Calculated properties

transition-state theory on HSE06-D3(BJ)//r2SCAN+rVV10 gives the reaction O-Zr(C5H5)(NMe2)2* + NH3 → O-Zr(NH2)(NMe2)2* + CpH (co-reactant's ligand exchange; following O-H* + ZrCp(NMe2)3 → O-Zr(C5H5)(NMe2)2* + HNMe2; the grafted Zr is bonded to one O of the surface) on α-cristobalite SiO2(101) slab with 4.9 single Si–OH groups per square nanometer of surface (1.63 nm² cell) (remark: r2SCAN+rVV10 missed its lab check on barriers; a barrierless path may exist; a higher saddle may lie on the way; the products lie above the transition state) a log10 reaction rate (s⁻¹ per free site, from the gas, 1 Torr, 100 °C) of -9.2, a log10 reaction rate (s⁻¹ per free site, from the gas, 1 Torr, 200 °C) of -6.6, a log10 reaction rate (s⁻¹ per free site, from the gas, 1 Torr, 300 °C) of -4.9, a log10 reaction rate (s⁻¹ per free site, from the gas, 1 Torr, 400 °C) of -3.7, a log10(k/s⁻¹) from the adsorbed state at 100 °C of -7.1 and a log10(k/s⁻¹) from the adsorbed state at 200 °C of -2.8.